Computed values

TaMoN2 [P-6m2]; DFT-r2SCAN; bulk modulus 359 GPa